Simulation summary

HSE06 gives a Si dangling bond (backed by three O) with added NH2 near the interface of SiO2 on Si(001) (3.1 Å into the amorphous SiO2 from interface 1) (remark: one site in one model) an integrated spin density in charge state 0 of 0.00 Bohr magnetons.
HSE06 gives V_O near the a-SiO2/a-InGaZnO4 interface, model 2 (3.4 Å from interface 2 in a-InGaZnO4, coordinated by 1 Ga, 1 In and 1 Zn) (remark: one site in one model) an integrated spin density in charge state 0 of 0.00 Bohr magnetons and a shortest Ga-In internuclear distance across the vacancy with the defect in charge state 0 of 2.76 Å.
HSE06 gives a threefold-coordinated Si atom with one dangling bond and three N neighbours, near the interface between Si3N4 and the polar faces of GaN (GaN(000-1)/a-Si3N4, N face, interface 2, distance 1.0 Å into a-Si3N4) (remark: one site in one model) an integrated spin density in charge state -1 of 0.00 Bohr magnetons, a shortest bond length of the Si atom, to N, charge state -1 of 1.859 Å and an IAO-based partial atomic charge on Si at total charge -1 of 0.66 e.
HSE06 predicts that Si adatom on free-standing monolayer 2H-WSe2 (remark: such sites, shapes and spins missed their lab check) has a net spin magnetic moment (q = -1) of 1 Bohr magnetons, a d(Si–Se) to the nearest neighbour at q = -1 of 2.29 Å, a vertical height of Si above the outermost atomic layer of the monolayer, charge state -1 of 2.29 Å and a Bader (QTAIM) charge of the Si atom, q = -1 of 0.19 e.
HSE06 gives a Si dangling bond (backed by three C) with added Cl near the interface of SiO2 on the polar faces of 4H-SiC (0.8 Å into the 4H-SiC from interface 1, the Si face, (0001), of 4H-SiC against SiO2) (remark: one site in one model) an integrated spin density in charge state 0 of 0.00 Bohr magnetons, a shortest bond length of the Cl atom, to Si, charge state 0 of 2.056 Å and an IAO-based partial atomic charge on Cl at total charge 0 of -0.22 e.
HSE06 gives interstitial O atom in the vicinity of the a-Al2O3/a-InGaZnO4 interface (host a-InGaZnO4, depth from interface 1: 0.5 Å, bonded neighbors: 1 O at q = +2, 2 Ga and 1 Zn at q = -2) (remark: one site in one model; the defect moves or rebonds away from this site) an integrated spin density in charge state -2 of 0.00 Bohr magnetons, a shortest bond length of the O atom, to Ga, charge state -2 of 1.814 Å and an IAO-based partial atomic charge on O at total charge -2 of -0.94 e.
HSE06 gives substitutional Ga on the S site in freestanding 2H-WS2 monolayer (remark: such sites, shapes and spins missed their lab check) a net spin magnetic moment (q = -1) of 2 Bohr magnetons, a d(Ga–W) to the nearest neighbour at q = -1 of 3.06 Å, a Bader (QTAIM) charge of the Ga atom, q = -1 of 0.33 e, a net spin magnetic moment (q = -2) of 1 Bohr magnetons, a d(Ga–W) to the nearest neighbour at q = -2 of 2.61 Å and a Bader (QTAIM) charge of the Ga atom, q = -2 of 0.18 e.
HSE06 gives interstitial-type O defect near the boundary of a SiO2 layer on Si3N4 (depth of 3.2 Å in amorphous Si3N4 from interface 1, 2 Si neighbor(s) in charge state 0, 2 Si neighbor(s) in charge state -2) (remark: one site in one model) an integrated spin density in charge state 0 of 0.00 Bohr magnetons, a shortest bond length of the O atom, to Si, charge state 0 of 1.604 Å and an IAO-based partial atomic charge on O at total charge 0 of -0.90 e.
HSE06 gives a-Al2O3/a-InGa3Zn2O8 interface with a nearby oxygen vacancy (interface 1, depth 1.2 Å into a-Al2O3, CN(Al) = 2, CN(Ga) = 1) (remark: one site in one model) an integrated spin density in charge state 0 of 0.00 Bohr magnetons and a shortest Al-Ga internuclear distance across the vacancy with the defect in charge state 0 of 2.36 Å.
HSE06 predicts that interstitial hydrogen near the interfaces of SiO2 with the two polar faces of GaN (in amorphous SiO2, 0.1 Å from interface 2 with N-face GaN(000-1), bonded to 1 N in charge state +1 and to 1 Si in charge state -1) (remark: one site in one model) has an integrated spin density in charge state +1 of 0.00 Bohr magnetons, a shortest bond length of the H atom, to N, charge state +1 of 1.014 Å and an IAO-based partial atomic charge on H at total charge +1 of 0.30 e.
HSE06 gives V_Zn–2H near the a-HfO2/a-InGaZn4O7 interface (z = 2.2 Å into amorphous InGaZn4O7, with z = 0 at interface 1) (remark: one site in one model; the passivant doesn't stay bonded at the defect; the defect moves or rebonds away from this site) an integrated spin density in charge state +3 of 1 Bohr magnetons and a largest Hirshfeld-projected spin on any one atom, an O atom, charge state +3 of 0.50 Bohr magnetons.
HSE06 gives S-substitutional F in freestanding ML 1T-HfS2 (remark: a carrier spreads over the cell; such sites, shapes and spins missed their lab check) a net spin magnetic moment (q = 0) of 1 Bohr magnetons, a d(F–Hf) to the nearest neighbour at q = 0 of 2.33 Å and a Bader (QTAIM) charge of the F atom, q = 0 of -0.84 e.
HSE06 gives S adatom on free-standing phosphorene (remark: such sites, shapes and spins missed their lab check) a net spin magnetic moment (q = 0) of 0.0 Bohr magnetons, a d(S–P) to the nearest neighbour at q = 0 of 1.94 Å, a vertical height of S above the outermost atomic layer of the monolayer, charge state 0 of 1.66 Å and a Bader (QTAIM) charge of the S atom, q = 0 of -0.86 e.
HSE06 predicts that oxygen adatom on free-standing single-layer 1T-PtS2 (remark: such sites, shapes and spins missed their lab check) has a net spin magnetic moment (q = +1) of 1 Bohr magnetons, a d(O–S) to the nearest neighbour at q = +1 of 1.46 Å, a vertical height of O above the outermost atomic layer of the monolayer, charge state +1 of 1.39 Å, a Bader (QTAIM) charge of the O atom, q = +1 of -1.16 e, a net spin magnetic moment (q = 0) of 0.0 Bohr magnetons and a d(O–S) to the nearest neighbour at q = 0 of 1.46 Å.
HSE06 gives chromium atom replacing molybdenum next to a missing sulfur atom in a free-standing 2H-MoS2 monolayer (remark: such sites, shapes and spins missed their lab check) a net spin magnetic moment (q = -2) of 2 Bohr magnetons, a d(Cr–S) to the nearest neighbour at q = -2 of 2.30 Å and a Bader (QTAIM) charge of the Cr atom, q = -2 of 1.19 e.
HSE06 predicts that near-interfacial V_O defect with one N atom added, a-Al2O3 on a-In3GaZn2O8 (z = 5.2 Å into amorphous Al2O3, with z = 0 at interface 1) (remark: one site in one model) has an integrated spin density in charge state +1 of 0.00 Bohr magnetons, a shortest bond length of the N atom, to O, charge state +1 of 1.537 Å and an IAO-based partial atomic charge on N at total charge +1 of -0.64 e.
HSE06 gives an O vacancy with 2 La in place of Hf and Zr beside it near the interface of orthorhombic Hf0.5Zr0.5O2(100) on amorphous SiO2 (0.3 Å from interface 1, on the orthorhombic Hf0.5Zr0.5O2 side) (remark: one site in one model) an integrated spin density in charge state -1 of 1 Bohr magnetons and a largest Hirshfeld-projected spin on any one atom, an Si atom, charge state -1 of 0.56 Bohr magnetons.
HSE06 gives trivalent Si center back-bonded to two Si atoms and one O atom near the interface of Si(001)/SiO2/HfO2 (0.5 Å deep in Si, interface 4, bottom Si(001)/SiO2 interface) (remark: one site in one model) an integrated spin density in charge state 0 of 1 Bohr magnetons, a shortest bond length of the Si atom, to O, charge state 0 of 1.639 Å, an IAO-based partial atomic charge on Si at total charge 0 of 0.53 e and a largest Hirshfeld-projected spin on any one atom, an Si atom, charge state 0 of 0.59 Bohr magnetons.
HSE06 gives a-Al2O3/a-InGaZn4O7 interface with a nearby oxygen vacancy (interface 2, depth 0.4 Å into a-Al2O3, CN(Al) = 2, CN(In) = 1) (remark: one site in one model) an integrated spin density in charge state +1 of 1 Bohr magnetons, a shortest Al-In internuclear distance across the vacancy with the defect in charge state +1 of 3.38 Å and a largest Hirshfeld-projected spin on any one atom, an In atom, charge state +1 of 0.31 Bohr magnetons.
HSE06 predicts that an O vacancy near the interface of Hf0.5Zr0.5O2/SiO2 on Si(001) (2.3 Å into the amorphous SiO2 from interface 3, the second interface of SiO2 with Hf0.5Zr0.5O2, at a site bonded to 2 Si) (remark: one site in one model) has an integrated spin density in charge state +1 of 1 Bohr magnetons, a closest Si–Si distance across the vacancy at charge +1 of 5.12 Å and a largest Hirshfeld-projected spin on any one atom, an Si atom, charge state +1 of 0.69 Bohr magnetons.
HSE06 predicts that nitrogen vacancy near the Si4O5N2/Si(001) interface (0.6 Å on the Si side of interface 1, site bonded to 3 Si atoms) (remark: one site in one model) has an integrated spin density in charge state +1 of 0.00 Bohr magnetons and a closest Si–Si distance across the vacancy at charge +1 of 2.37 Å.
HSE06 predicts that a-HfO2/a-Al2O3 interface with a nearby oxygen vacancy (a-HfO2 side, 5.2 Å from interface 2, site with 4 Hf nearest neighbors) (remark: one site in one model) has an integrated spin density in charge state +2 of 0.00 Bohr magnetons and a closest Hf–Hf distance across the vacancy at charge +2 of 3.67 Å.
HSE06 gives a Si dangling bond (backed by three Si) with B in place of the Si near the interface of HfO2 on Si(001) (0.6 Å into the Si from interface 1, the upper (001) face of Si against HfO2) (remark: one site in one model) an integrated spin density in charge state 0 of 0.00 Bohr magnetons, a shortest bond length of the B atom, to Si, charge state 0 of 2.04 Å and an IAO-based partial atomic charge on B at total charge 0 of -0.43 e.
HSE06 predicts that an O vacancy with added F near the interface of HfO2/SiO2 on Si0.75Ge0.25(001) strained to Si (0.1 Å inside the amorphous SiO2 layer, measured from interface 1 with the upper (001) face of Si0.75Ge0.25) (remark: one site in one model) has an integrated spin density in charge state +1 of 0.00 Bohr magnetons, a shortest bond length of the F atom, to Si, charge state +1 of 1.785 Å and an IAO-based partial atomic charge on F at total charge +1 of -0.47 e.
HSE06 predicts that interstitial H near the interface of SiO2 on Si0.5Ge0.5(001) strained to Si (5.6 Å into the amorphous SiO2 from interface 1, bonded to 1 O at charge +1, bonded to 1 Si at charge -1) (remark: one site in one model) has an integrated spin density in charge state 0 of 1 Bohr magnetons, an IAO-based partial atomic charge on H at total charge 0 of 0.01 e and a largest Hirshfeld-projected spin on any one atom, an H atom, charge state 0 of 0.75 Bohr magnetons.
HSE06 gives interstitial O near the interface of amorphous HfO2 on amorphous InGaZnO4 (3.9 Å into the amorphous HfO2 from interface 1, bonded to 3 Hf + 1 O at charge +2, bonded to 3 Hf at charge -2) (remark: one site in one model) an integrated spin density in charge state +2 of 0.00 Bohr magnetons, a d(O–O), shortest bond of the O atom, q = +2 of 1.401 Å and an IAO-based partial atomic charge on O at total charge +2 of -0.41 e.
HSE06 gives interstitial O atom in the vicinity of the a-HfO2/a-In3GaZn2O8 interface (1.8 Å into the amorphous In3GaZn2O8 from interface 1, bonded to 1 Hf + 1 In + 1 O at charge +2, bonded to 2 Hf + 1 Zn at charge -2) (remark: one site in one model) an integrated spin density in charge state 0 of 0.00 Bohr magnetons, a d(O–O), shortest bond of the O atom, q = 0 of 1.417 Å and an IAO-based partial atomic charge on O at total charge 0 of -0.42 e.
HSE06 gives a Si vacancy near the Si3N4/Si(001) interface (1.1 Å deep in the Si from interface 2, site with 2 N and 2 Si bonds) (remark: one site in one model) an integrated spin density in charge state -1 of 1 Bohr magnetons, a shortest N-Si internuclear distance across the vacancy with the defect in charge state -1 of 1.76 Å and a largest Hirshfeld-projected spin on any one atom, an Si atom, charge state -1 of 0.42 Bohr magnetons.